Relaxed structures from a DFT study of Bi on Si's site next to Ga on Si's site in Si (Fd-3m)

They can include metastable forms and reference structures, such as a clean host or a free molecule. Learned potentials proposed many of the starting structures, and made any amorphous part.

A periodic cell (BiGaSi254), relaxed in HSE06:
256
Lattice="-10.8781 10.8781 10.8781 10.8781 -10.8781 10.8781 10.8781 10.8781 -10.8781" pbc="T T T"
Si 9.517 9.516 -9.516
Si 10.881 8.159 -8.159
Si 8.159 10.878 -8.157
Si 9.519 6.801 -6.801
Si 14.971 6.761 -6.761
Si 6.799 9.519 -6.798
Si 12.2 9.532 -6.761
Si 9.515 12.238 -6.796
Si 10.879 5.441 -5.441
Si 16.315 5.408 -5.408
Si 8.158 8.159 -5.438
Si 5.439 10.877 -5.439
Si 10.847 10.877 -5.408
Si 8.156 13.596 -5.439
Si 9.519 4.081 -4.081
Si 14.956 4.059 -4.059
Si 6.797 6.802 -4.081
Si 12.239 6.801 -4.08
Si 4.079 9.519 -4.079
Si 9.497 9.518 -4.059
Si 6.797 12.237 -4.078
Si 5.448 2.768 -2.767
Si 10.882 2.722 -2.722
Si 16.317 2.707 -2.707
Si 8.161 5.443 -2.722
Si 13.598 5.438 -2.719
Si 5.438 8.16 -2.72
Si 10.877 8.159 -2.719
Si 2.724 10.878 -2.714
Si 8.145 10.878 -2.707
Si 5.438 13.596 -2.72
Si 3.961 1.497 -1.497
Si 9.53 1.359 -1.359
Si 14.957 1.352 -1.352
Si 20.394 1.359 -1.358
Si 6.798 4.091 -1.359
Si 12.24 4.081 -1.359
Si 17.676 4.078 -1.358
Si 4.077 6.803 -1.361
Si 9.52 6.802 -1.359
Si 1.363 9.52 -1.355
Si 6.791 9.518 -1.352
Si 4.08 12.239 -1.357
Si 9.516 12.237 -1.358
Si 6.797 14.956 -1.358
Si 4.068 17.654 -1.369
Bi 5.399 -0.04 0.039
Si 10.887 -0.001 0.001
Si 16.318 -0.003 0.003
Si 21.752 -0.002 0.002
Si 13.599 2.72 0
Si 2.679 2.754 0.009
Si 8.206 2.767 -0.009
Si 5.438 5.448 0.001
Si 10.897 5.458 -0.001
Si 2.72 8.16 0.003
Si 8.158 8.16 0
Si -0.001 10.879 0.001
Si 5.435 10.879 0.003
Si 2.718 13.598 0.001
Si 5.437 16.313 0.002
Si 2.649 18.967 -0.046
Si 1.321 17.639 1.346
Si 9.525 -1.358 1.358
Si 14.957 -1.359 1.359
Si 1.337 1.369 1.37
Si 12.241 1.362 1.362
Si 17.677 1.357 1.359
Si 4.081 4.086 1.358
Si 9.549 4.11 1.365
Si 14.958 4.079 1.36
Si 1.359 6.799 1.359
Si 6.8 6.803 1.362
Si 12.249 6.81 1.361
Si -1.36 9.518 1.359
Si 4.08 9.519 1.359
Si 9.518 9.519 1.36
Si 1.359 12.238 1.359
Si 6.795 12.239 1.359
Si 4.076 14.956 1.363
Si 6.935 1.497 1.477
Ga 3.859 -1.58 1.58
Si 10.878 -2.722 2.722
Si 16.319 -2.714 2.714
Si 13.598 -0.002 2.719
Si -0.016 2.733 2.719
Si 10.884 2.722 2.722
Si 16.316 2.714 2.714
Si 2.717 5.44 2.722
Si 8.16 5.445 2.722
Si 13.599 5.44 2.719
Si 0 8.159 2.718
Si 5.436 8.16 2.719
Si 10.879 8.16 2.719
Si -2.72 10.878 2.718
Si 2.724 10.88 2.714
Si 8.152 10.877 2.714
Si -0.001 13.598 2.719
Si 5.438 13.598 2.721
Si -2.72 16.317 2.719
Si 2.719 16.321 2.719
Si 5.485 -2.789 2.789
Si 2.649 0.047 2.789
Si 8.192 -0.009 2.76
Si 5.43 2.754 2.76
Si 9.517 -4.081 4.081
Si 14.956 -4.068 4.068
Si 6.808 -1.371 4.102
Si 12.238 -1.359 4.08
Si 4.068 1.369 4.102
Si 9.542 1.363 4.104
Si 14.958 1.355 4.076
Si 1.358 4.079 4.081
Si 6.802 4.103 4.104
Si 12.241 4.081 4.081
Si 17.676 4.071 4.071
Si -1.359 6.797 4.076
Si 4.079 6.799 4.08
Si 9.519 6.803 4.081
Si 1.371 9.517 4.068
Si 6.794 9.52 4.076
Si -1.358 12.237 4.076
Si 4.079 12.238 4.08
Si 9.509 12.237 4.071
Si 1.361 14.958 4.078
Si 6.798 14.955 4.082
Si 10.878 -5.44 5.44
Si 16.318 -5.42 5.42
Si 2.719 -2.719 5.435
Si 13.598 -2.718 5.438
Si 5.437 -0.002 5.443
Si 8.159 2.721 5.446
Si 13.598 2.711 5.434
Si -0.001 5.439 5.44
Si 10.877 5.439 5.439
Si 16.314 5.423 5.424
Si -2.718 8.156 5.433
Si 2.721 8.159 5.438
Si 8.15 8.16 5.434
Si 13.595 8.156 5.438
Si 0.019 10.879 5.42
Si 5.438 10.878 5.439
Si 10.861 10.875 5.424
Si -2.717 13.6 5.435
Si 2.719 13.597 5.44
Si 8.156 13.595 5.439
Si 8.172 -2.719 5.455
Si 10.892 -0.003 5.456
Si 2.72 2.733 5.455
Si 5.436 5.454 5.456
Si 9.514 -6.798 6.798
Si 14.952 -6.768 6.768
Si 6.798 -4.082 6.802
Si 12.236 -4.075 6.798
Si 4.076 -1.363 6.8
Si 9.527 -1.361 6.811
Si 1.356 1.359 6.802
Si 6.797 1.359 6.801
Si 12.246 1.359 6.807
Si -1.359 4.075 6.798
Si 4.078 4.089 6.811
Si 9.519 4.08 6.803
Si 14.956 4.067 6.79
Si -4.076 6.774 6.775
Si 1.363 6.797 6.798
Si 6.798 6.807 6.807
Si 12.236 6.797 6.8
Si -1.329 9.513 6.768
Si 4.08 9.518 6.799
Si 9.506 9.517 6.79
Si -4.081 12.237 6.787
Si 1.362 12.237 6.797
Si 6.797 12.236 6.801
Si 13.598 5.424 8.145
Si -5.448 8.118 8.125
Si 10.862 8.159 8.145
Si -2.672 10.887 8.111
Si 10.871 -8.158 8.158
Si 8.156 -5.439 8.161
Si 13.594 -5.433 8.157
Si 5.438 -2.721 8.158
Si 10.883 -2.718 8.167
Si 2.718 -0.001 8.158
Si 8.158 -0.001 8.16
Si 0 2.718 8.161
Si 5.438 2.72 8.16
Si 10.878 2.717 8.16
Si -2.719 5.432 8.158
Si 2.72 5.444 8.167
Si 8.156 5.439 8.16
Si 0.006 8.156 8.157
Si 5.438 8.164 8.164
Si 2.721 10.878 8.158
Si 8.157 10.878 8.159
Si -3.942 9.401 9.381
Si 12.213 -6.775 9.515
Si 4.079 -4.08 9.518
Si 9.509 -4.071 9.519
Si 1.359 -1.359 9.518
Si 6.795 -1.359 9.517
Si 4.08 1.357 9.517
Si 9.516 1.358 9.519
Si 1.368 4.071 9.519
Si 6.797 4.078 9.519
Si 12.234 4.077 9.519
Si -1.336 6.774 9.515
Si 4.08 6.802 9.523
Si 9.515 6.796 9.519
Si 1.363 9.516 9.517
Si 6.799 9.519 9.522
Si 12.215 9.508 9.509
Si 8.157 -8.158 10.879
Si 5.438 -5.439 10.878
Si 10.861 -5.424 10.881
Si 2.724 -2.714 10.876
Si 8.152 -2.714 10.879
Si -0.001 -0.001 10.878
Si 5.435 -0.003 10.877
Si -2.72 2.718 10.879
Si 2.724 2.714 10.879
Si 8.145 2.707 10.878
Si 0.014 5.423 10.881
Si 5.439 5.439 10.879
Si 10.847 5.408 10.88
Si -2.686 8.118 10.887
Si 2.72 8.159 10.881
Si 8.159 8.157 10.879
Si 9.506 -6.789 12.239
Si 6.794 -4.076 12.237
Si 4.08 -1.359 12.238
Si 1.363 1.355 12.237
Si 6.791 1.352 12.238
Si -1.351 4.067 12.239
Si 4.079 4.079 12.237
Si 9.497 4.059 12.239
Si -4.07 6.776 12.249
Si 1.36 6.798 12.237
Si 6.799 6.798 12.238
Si 8.15 -5.434 13.597
Si 5.436 -2.719 13.597
Si 2.72 -0.002 13.597
Si 0.005 2.711 13.597
Si 5.438 2.72 13.596
Si -2.706 5.423 13.597
Si 2.72 5.44 13.596
Si 4.079 -4.08 14.957
Si 1.359 -1.359 14.957
Si 6.8 -1.362 14.954
Si 4.077 1.362 14.954
Si 1.358 4.081 14.954
Si 6.797 4.081 14.954
Si 5.438 -0.001 16.308
Si 2.716 2.722 16.311
Si 4.081 -1.358 17.67
Si 1.335 1.363 17.653
Si 2.679 -0.009 19.003

A periodic cell (BiGaSi254), relaxed in DD-r2SCAN (8.5% exact exchange):
256
Lattice="-10.8755 10.8755 10.8755 10.8755 -10.8755 10.8755 10.8755 10.8755 -10.8755" pbc="T T T"
Si 10.871 10.874 -10.874
Si 9.515 9.513 -9.513
Si 10.878 8.156 -8.156
Si 8.156 10.875 -8.155
Si 9.516 6.798 -6.798
Si 14.966 6.76 -6.76
Si 6.797 9.516 -6.797
Si 12.198 9.528 -6.76
Si 9.513 12.234 -6.794
Si 10.876 5.439 -5.439
Si 16.311 5.408 -5.408
Si 8.156 8.157 -5.437
Si 5.437 10.875 -5.437
Si 10.845 10.874 -5.408
Si 8.154 13.593 -5.438
Si 9.517 4.079 -4.079
Si 14.953 4.058 -4.058
Si 6.795 6.8 -4.08
Si 12.236 6.798 -4.078
Si 4.078 9.517 -4.078
Si 9.495 9.516 -4.058
Si 6.795 12.234 -4.076
Si 5.446 2.766 -2.766
Si 10.879 2.721 -2.721
Si 16.313 2.706 -2.706
Si 8.159 5.442 -2.721
Si 13.594 5.437 -2.718
Si 5.437 8.158 -2.719
Si 10.874 8.157 -2.718
Si 2.723 10.875 -2.713
Si 8.144 10.876 -2.706
Si 5.437 13.593 -2.719
Si 3.959 1.497 -1.497
Si 9.527 1.359 -1.359
Si 14.953 1.352 -1.352
Si 20.389 1.358 -1.358
Si 6.796 4.09 -1.359
Si 12.237 4.08 -1.358
Si 17.671 4.076 -1.357
Si 4.076 6.801 -1.361
Si 9.518 6.8 -1.358
Si 1.362 9.517 -1.355
Si 6.789 9.516 -1.352
Si 4.079 12.236 -1.356
Si 9.514 12.234 -1.357
Si 6.795 14.952 -1.358
Si 4.067 17.652 -1.367
Bi 5.396 -0.041 0.041
Si 10.884 -0.001 0.001
Si 16.314 -0.003 0.003
Si 13.595 2.719 0.001
Si 2.678 2.753 0.009
Si 8.203 2.766 -0.008
Si 5.436 5.446 0.001
Si 10.894 5.457 -0.001
Si 2.719 8.157 0.002
Si 8.156 8.158 0.001
Si -0.001 10.876 0.001
Si 5.434 10.876 0.003
Si 2.717 13.595 0.001
Si 5.435 16.31 0.002
Si 2.652 18.966 -0.04
Si 1.322 17.636 1.347
Si 9.522 -1.358 1.358
Si 14.953 -1.359 1.359
Si 1.338 1.367 1.371
Si 12.238 1.361 1.362
Si 17.673 1.356 1.359
Si 4.08 4.085 1.358
Si 9.546 4.109 1.365
Si 14.954 4.078 1.36
Si 1.358 6.798 1.359
Si 6.798 6.801 1.362
Si 12.246 6.808 1.361
Si -1.36 9.516 1.359
Si 4.079 9.516 1.359
Si 9.515 9.517 1.36
Si 1.358 12.235 1.359
Si 6.793 12.236 1.359
Si 4.075 14.953 1.363
Si 6.934 1.497 1.478
Ga 3.86 -1.577 1.577
Si 10.875 -2.721 2.721
Si 16.314 -2.714 2.714
Si 13.595 -0.002 2.719
Si -0.015 2.731 2.718
Si 10.881 2.721 2.722
Si 16.312 2.713 2.714
Si 2.716 5.438 2.721
Si 8.158 5.444 2.722
Si 13.596 5.439 2.719
Si 0.001 8.157 2.717
Si 5.435 8.157 2.719
Si 10.876 8.158 2.719
Si -2.719 10.875 2.718
Si 2.723 10.877 2.714
Si 8.15 10.875 2.714
Si -0.001 13.594 2.719
Si 5.437 13.595 2.72
Si -2.72 16.312 2.719
Si 2.718 16.316 2.72
Si 5.478 -2.785 2.785
Si 2.652 0.04 2.786
Si 8.19 -0.009 2.76
Si 5.428 2.753 2.76
Si 9.515 -4.08 4.08
Si 14.952 -4.067 4.067
Si 6.804 -1.371 4.099
Si 12.235 -1.359 4.079
Si 4.067 1.367 4.099
Si 9.54 1.363 4.103
Si 14.954 1.355 4.076
Si 1.357 4.077 4.08
Si 6.8 4.102 4.103
Si 12.238 4.08 4.081
Si 17.672 4.07 4.07
Si -1.359 6.795 4.075
Si 4.078 6.798 4.079
Si 9.517 6.801 4.081
Si 1.37 9.514 4.067
Si 6.792 9.517 4.076
Si -1.358 12.234 4.076
Si 4.078 12.235 4.079
Si 9.507 12.234 4.07
Si 1.36 14.954 4.077
Si 6.796 14.951 4.082
Si 10.875 -5.438 5.438
Si 16.314 -5.419 5.419
Si 2.718 -2.72 5.435
Si 13.594 -2.717 5.437
Si 5.435 -0.002 5.441
Si 8.157 2.72 5.445
Si 13.595 2.711 5.434
Si -0.001 5.438 5.438
Si 10.875 5.437 5.438
Si 16.31 5.421 5.423
Si -2.717 8.153 5.432
Si 2.72 8.157 5.437
Si 8.148 8.158 5.434
Si 13.591 8.154 5.437
Si 0.018 10.876 5.419
Si 5.436 10.876 5.438
Si 10.858 10.873 5.423
Si -2.717 13.597 5.434
Si 2.719 13.594 5.439
Si 8.154 13.592 5.438
Si 8.169 -2.718 5.452
Si 10.889 -0.003 5.455
Si 2.719 2.731 5.452
Si 5.434 5.452 5.455
Si 9.511 -6.796 6.796
Si 14.948 -6.766 6.767
Si 6.796 -4.082 6.8
Si 12.232 -4.074 6.796
Si 4.075 -1.362 6.798
Si 9.524 -1.361 6.809
Si 1.356 1.359 6.8
Si 6.795 1.358 6.799
Si 12.243 1.359 6.806
Si -1.359 4.074 6.796
Si 4.077 4.087 6.809
Si 9.517 4.079 6.802
Si 14.952 4.067 6.789
Si -4.075 6.772 6.773
Si 1.363 6.795 6.796
Si 6.796 6.805 6.806
Si 12.233 6.796 6.798
Si -1.329 9.511 6.767
Si 4.079 9.516 6.798
Si 9.504 9.515 6.789
Si -4.08 12.234 6.786
Si 1.362 12.234 6.795
Si 6.796 12.233 6.799
Si 13.594 5.423 8.144
Si -5.447 8.116 8.123
Si 10.861 8.157 8.144
Si -2.672 10.884 8.11
Si 10.868 -8.156 8.156
Si 8.154 -5.437 8.159
Si 13.591 -5.432 8.155
Si 5.437 -2.72 8.157
Si 10.879 -2.718 8.164
Si 2.717 -0.001 8.157
Si 8.156 -0.001 8.158
Si 0 2.717 8.159
Si 5.437 2.719 8.158
Si 10.875 2.716 8.159
Si -2.718 5.431 8.156
Si 2.72 5.442 8.164
Si 8.154 5.438 8.159
Si 0.006 8.153 8.155
Si 5.437 8.162 8.163
Si 2.72 10.875 8.157
Si 8.155 10.875 8.157
Si -3.941 9.397 9.379
Si 12.21 -6.773 9.513
Si 4.078 -4.079 9.516
Si 9.507 -4.07 9.517
Si 1.358 -1.359 9.516
Si 6.793 -1.359 9.515
Si 4.079 1.356 9.515
Si 9.514 1.357 9.517
Si 1.367 4.07 9.517
Si 6.795 4.076 9.517
Si 12.231 4.076 9.517
Si -1.336 6.772 9.513
Si 4.079 6.8 9.521
Si 9.513 6.794 9.517
Si 1.363 9.514 9.515
Si 6.798 9.517 9.52
Si 12.214 9.505 9.509
Si 8.155 -8.157 10.876
Si 5.436 -5.438 10.876
Si 10.858 -5.423 10.879
Si 2.723 -2.714 10.874
Si 8.15 -2.714 10.876
Si -0.001 -0.001 10.875
Si 5.434 -0.003 10.875
Si -2.719 2.717 10.876
Si 2.723 2.713 10.876
Si 8.144 2.706 10.875
Si 0.014 5.421 10.879
Si 5.437 5.437 10.877
Si 10.845 5.408 10.877
Si -2.685 8.116 10.884
Si 2.719 8.157 10.878
Si 8.156 8.155 10.876
Si 9.504 -6.789 12.236
Si 6.792 -4.075 12.234
Si 4.079 -1.359 12.235
Si 1.362 1.355 12.234
Si 6.789 1.352 12.235
Si -1.352 4.067 12.236
Si 4.078 4.078 12.234
Si 9.495 4.058 12.236
Si -4.071 6.776 12.246
Si 1.359 6.797 12.235
Si 6.797 6.797 12.235
Si 8.148 -5.434 13.593
Si 5.435 -2.719 13.594
Si 2.719 -0.002 13.594
Si 0.004 2.711 13.593
Si 5.437 2.719 13.593
Si -2.707 5.423 13.594
Si 2.719 5.439 13.593
Si 4.078 -4.079 14.954
Si 1.358 -1.359 14.954
Si 6.798 -1.362 14.95
Si 4.076 1.361 14.95
Si 1.357 4.08 14.95
Si 6.795 4.08 14.951
Si 5.436 -0.001 16.305
Si 2.715 2.721 16.307
Si 1.334 1.363 17.649
Si 4.08 -1.358 17.666
Si 2.678 -0.009 18.998

A periodic cell (BiGaSi254), relaxed in r2SCAN:
256
Lattice="-10.8885 10.8885 10.8885 10.8885 -10.8885 10.8885 10.8885 10.8885 -10.8885" pbc="T T T"
Si 10.884 10.887 -10.886
Si 9.526 9.524 -9.524
Si 10.891 8.166 -8.166
Si 8.166 10.888 -8.165
Si 9.527 6.806 -6.806
Si 14.983 6.768 -6.768
Si 6.805 9.528 -6.805
Si 12.212 9.54 -6.768
Si 9.524 12.249 -6.802
Si 10.889 5.446 -5.445
Si 16.33 5.414 -5.414
Si 8.165 8.167 -5.443
Si 5.444 10.888 -5.444
Si 10.858 10.887 -5.414
Si 8.163 13.609 -5.445
Si 9.528 4.084 -4.084
Si 14.971 4.063 -4.063
Si 6.804 6.808 -4.085
Si 12.25 6.806 -4.083
Si 4.083 9.528 -4.083
Si 9.507 9.527 -4.063
Si 6.803 12.249 -4.081
Si 5.452 2.77 -2.77
Si 10.892 2.725 -2.725
Si 16.332 2.71 -2.709
Si 8.169 5.448 -2.725
Si 13.611 5.443 -2.721
Si 5.443 8.168 -2.722
Si 10.887 8.167 -2.721
Si 2.727 10.888 -2.716
Si 8.153 10.889 -2.709
Si 5.443 13.609 -2.722
Si 3.962 1.5 -1.5
Si 9.539 1.36 -1.36
Si 14.971 1.354 -1.353
Si 20.414 1.36 -1.36
Si 6.804 4.095 -1.36
Si 12.252 4.085 -1.36
Si 17.692 4.081 -1.359
Si 4.08 6.809 -1.363
Si 9.529 6.808 -1.36
Si 1.364 9.528 -1.356
Si 6.797 9.527 -1.354
Si 9.525 12.249 -1.359
Si 4.084 12.25 -1.358
Si 6.803 14.97 -1.36
Si 4.072 17.673 -1.368
Bi 5.4 -0.044 0.044
Si 10.897 -0.001 0.001
Si 16.333 -0.003 0.003
Si 13.611 2.722 0.001
Si 2.681 2.757 0.009
Si 8.213 2.77 -0.008
Si 5.443 5.453 0.001
Si 10.907 5.463 -0.001
Si 2.722 8.167 0.002
Si 8.166 8.168 0.001
Si -0.001 10.889 0.001
Si 5.441 10.889 0.003
Si 2.72 13.611 0.001
Si 5.442 16.329 0.002
Si 2.655 18.988 -0.04
Si 1.323 17.656 1.349
Si 9.533 -1.359 1.359
Si 14.971 -1.36 1.36
Si 1.34 1.368 1.372
Si 12.253 1.363 1.363
Si 17.694 1.358 1.36
Si 4.084 4.09 1.359
Si 9.558 4.114 1.366
Si 14.972 4.083 1.361
Si 1.36 6.806 1.361
Si 6.807 6.809 1.363
Si 12.26 6.817 1.363
Si -1.362 9.527 1.36
Si 4.083 9.528 1.36
Si 9.527 9.528 1.361
Si 1.36 12.25 1.361
Si 6.801 12.25 1.36
Si 4.08 14.971 1.364
Si 6.944 1.5 1.482
Ga 3.861 -1.583 1.583
Si 10.889 -2.725 2.725
Si 16.334 -2.717 2.717
Si 13.611 -0.002 2.722
Si -0.015 2.735 2.722
Si 10.894 2.724 2.725
Si 16.332 2.716 2.717
Si 2.719 5.445 2.725
Si 13.612 5.445 2.722
Si 8.168 5.451 2.725
Si 0.001 8.167 2.721
Si 5.441 8.167 2.722
Si 10.889 8.168 2.722
Si -2.722 10.888 2.721
Si 2.727 10.89 2.717
Si 8.16 10.888 2.717
Si -0.001 13.61 2.722
Si 5.443 13.611 2.723
Si -2.723 16.332 2.722
Si 2.721 16.335 2.723
Si 5.484 -2.789 2.789
Si 2.655 0.04 2.789
Si 8.2 -0.009 2.763
Si 5.435 2.757 2.763
Si 9.526 -4.085 4.085
Si 14.97 -4.072 4.072
Si 6.812 -1.372 4.104
Si 12.25 -1.361 4.084
Si 4.072 1.368 4.104
Si 9.551 1.364 4.108
Si 14.972 1.356 4.08
Si 1.359 4.082 4.085
Si 6.808 4.108 4.108
Si 12.253 4.085 4.085
Si 17.693 4.074 4.075
Si -1.36 6.803 4.079
Si 4.083 6.806 4.084
Si 9.528 6.809 4.085
Si 1.372 9.526 4.072
Si 6.8 9.528 4.08
Si -1.36 12.248 4.08
Si 4.083 12.25 4.084
Si 9.518 12.249 4.075
Si 1.362 14.972 4.082
Si 6.804 14.969 4.086
Si 10.888 -5.445 5.445
Si 16.333 -5.425 5.425
Si 2.721 -2.723 5.442
Si 13.61 -2.72 5.443
Si 5.442 -0.002 5.448
Si 13.611 2.714 5.44
Si -0.001 5.444 5.445
Si 10.888 5.444 5.445
Si 16.329 5.427 5.43
Si -2.72 8.163 5.438
Si 2.723 8.167 5.443
Si 8.158 8.168 5.44
Si 13.608 8.164 5.444
Si 0.019 10.889 5.425
Si 5.443 10.889 5.445
Si 10.871 10.886 5.43
Si -2.72 13.613 5.44
Si 2.722 13.61 5.445
Si 8.164 13.608 5.444
Si 8.178 -2.722 5.459
Si 10.903 -0.003 5.461
Si 2.722 2.735 5.459
Si 8.167 2.723 5.451
Si 5.441 5.459 5.461
Si 9.523 -6.804 6.804
Si 14.966 -6.774 6.774
Si 6.804 -4.086 6.808
Si 12.247 -4.079 6.804
Si 4.08 -1.364 6.807
Si 9.535 -1.362 6.817
Si 1.358 1.361 6.808
Si 6.803 1.36 6.807
Si 12.258 1.36 6.814
Si -1.36 4.079 6.804
Si 4.081 4.091 6.817
Si 9.528 4.084 6.81
Si 14.97 4.072 6.797
Si -4.08 6.78 6.781
Si 1.365 6.803 6.804
Si 6.804 6.814 6.814
Si 12.247 6.804 6.806
Si -1.33 9.522 6.774
Si 4.083 9.527 6.806
Si 9.515 9.526 6.797
Si -4.084 12.249 6.794
Si 1.364 12.248 6.803
Si 6.804 12.248 6.807
Si -5.453 8.125 8.132
Si -2.675 10.897 8.119
Si 10.881 -8.165 8.165
Si 8.164 -5.444 8.169
Si 13.607 -5.438 8.164
Si 5.443 -2.723 8.166
Si 10.892 -2.721 8.174
Si 2.72 -0.001 8.166
Si 8.166 -0.001 8.168
Si 0 2.72 8.169
Si 5.443 2.722 8.168
Si 10.888 2.719 8.168
Si -2.721 5.437 8.165
Si 2.723 5.449 8.174
Si 8.163 5.445 8.168
Si 13.611 5.43 8.154
Si 0.006 8.163 8.164
Si 5.443 8.172 8.173
Si 10.874 8.167 8.154
Si 2.723 10.888 8.166
Si 8.165 10.888 8.167
Si -3.945 9.407 9.388
Si 12.224 -6.781 9.524
Si 4.083 -4.084 9.527
Si 9.518 -4.075 9.528
Si 1.36 -1.361 9.527
Si 6.801 -1.36 9.527
Si 4.084 1.358 9.527
Si 9.525 1.359 9.528
Si 1.369 4.074 9.528
Si 6.803 4.081 9.528
Si 12.246 4.08 9.528
Si -1.337 6.78 9.524
Si 4.084 6.808 9.532
Si 9.524 6.802 9.528
Si 1.364 9.525 9.526
Si 6.806 9.528 9.531
Si 12.228 9.517 9.52
Si 8.165 -8.166 10.889
Si 5.443 -5.445 10.888
Si 10.871 -5.43 10.892
Si 2.727 -2.717 10.887
Si 8.16 -2.717 10.889
Si -0.001 -0.001 10.888
Si 5.441 -0.003 10.888
Si -2.723 2.721 10.889
Si 2.727 2.716 10.889
Si 8.153 2.71 10.888
Si 0.014 5.427 10.892
Si 5.444 5.444 10.89
Si 10.858 5.414 10.89
Si -2.688 8.125 10.897
Si 2.722 8.167 10.891
Si 8.166 8.165 10.889
Si 6.8 -4.08 12.249
Si 4.083 -1.36 12.25
Si 1.364 1.356 12.249
Si 6.797 1.354 12.25
Si 4.083 4.083 12.249
Si 1.361 6.805 12.249
Si 6.805 6.805 12.249
Si 9.515 -6.797 12.251
Si -1.353 4.072 12.251
Si 9.507 4.063 12.25
Si -4.076 6.785 12.26
Si 8.158 -5.44 13.61
Si 5.441 -2.722 13.61
Si 2.722 -0.002 13.61
Si 0.004 2.714 13.61
Si 5.443 2.722 13.609
Si -2.71 5.43 13.61
Si 2.722 5.445 13.609
Si 4.083 -4.084 14.971
Si 1.36 -1.361 14.971
Si 6.807 -1.363 14.968
Si 4.08 1.363 14.968
Si 1.358 4.085 14.968
Si 6.804 4.085 14.969
Si 5.443 -0.001 16.324
Si 2.718 2.724 16.327
Si 4.084 -1.359 17.687
Si 1.335 1.365 17.669
Si 2.681 -0.009 19.02
